Computed values

compound & space group & system & theory & remark & result \\
\hline
monoclinic hafnium oxide & P21/c & complex of a sulfur substitutional on oxygen and a calcium substitutional on hafnium & hybrid DFT (HSE06) & the host may rearrange around Ca_Hf–S_O(+6); Ca_Hf–S_O(+6) may not be converged; shallow levels aren't counted & highest thermodynamically stable charge state 6 e \\
4H-silicon carbide & - & complex of antisite silicon on the carbon sublattice and a gallium substitutional on silicon & hybrid DFT (HSE06) & Ga_Si–Si_C can rearrange into a lower defect & Eb (isolated defects minus complex) for (Ga_{Si}-Si_{C})^{×} formed from Ga_{Si}′ + Si_{C}^{•} 0.91 eV; Eb (isolated defects minus complex) for (Ga_{Si}-Si_{C})′ formed from Ga_{Si}′ + Si_{C}^{×} -0.21 eV \\
MnSrSb2 & P4/nmm & (001)-oriented surface, top layer Sr, then Sb & r2SCAN+rVV10 & - & electron work function 2.76 eV \\
Sc2SbSe & Pmmn & - & DFT (r2SCAN) & - & calculated fundamental gap including spin–orbit effects 0.00 eV \\
WPdBaO6 & P312 & (0001)-oriented surface, top layer a half-occupied layer of Ba, then 3 O & DFT (r2SCAN) & - & E_surf 0.80 J/m² \\
Y3LuO6 & C2 & magnesium substitutional on lutetium, Wyckoff 4c, x = 0.25, y = 0.28, z = 0.22 & r2SCAN with HSE06 band edges & - & emission FWHM at 300 K for electron capture in charge state 0 0.62 eV \\
chalcopyrite zinc tin nitride & - & carbon substitutional on nitrogen & r2SCAN with HSE06 band edges & - & (0/-1) thermodynamic transition level above the valence band edge 1.05 eV; (0/-1) thermodynamic transition level below the conduction band edge 0.12 eV \\
vanadium pentoxide & C2/m & (001)-oriented surface, top layer O, then V, from the bulk band edges & hybrid DFT (HSE06) & - & valence band maximum below the vacuum level 9.61 eV \\
Ge3F8 & P21/c & hydrogen in an interstitial position, at the defect's most favorable μ limit & r2SCAN+rVV10 with HSE06 band edges & - & E_f(q = +1, EF = E_VBM) -1.55 eV; E_f(q = -1, EF = E_VBM) 4.86 eV \\
CaBiO4CF & Pcca & antisite fluorine on the oxygen sublattice, 4d site at (0.25, 0, 0.0) & r2SCAN with HSE06 band edges & The perfect crystal gains by a distortion that a defect or a carrier set off in another calculation, so it is probably unstable at 0 K, and these numbers are for the undistorted form & (+1/-1) thermodynamic transition level above the valence band edge 3.81 eV; (+1/-1) thermodynamic transition level below the conduction band edge 0.22 eV \\
MoN2 & P63/mmc & N vacancy & r2SCAN with HSE06 band edges & - & (+1/0) thermodynamic transition level above the valence band edge 0.36 eV; (+1/0) thermodynamic transition level below the conduction band edge 1.22 eV; (0/-1) thermodynamic transition level above the valence band edge 0.66 eV; (0/-1) thermodynamic transition level below the conduction band edge 0.92 eV; (-1/-2) thermodynamic transition level above the valence band edge 1.46 eV; (-1/-2) thermodynamic transition level below the conduction band edge 0.12 eV \\
alpha-quartz germanium dioxide & - & complex of a phosphorus substitutional on germanium and a hafnium substitutional on germanium & hybrid DFT (HSE06) & - & net magnetic moment of the defect with charge +1 0 μB \\